Formula & Space group & Functional & Unit-cell edge length a [angstrom] & Lattice parameter b [angstrom] & Unit cell dimension c [angstrom] \\
\hline
Mg3SSeTe & Imm2 & DFT (r2SCAN) & 4.274 & 4.277 & 17.82 \\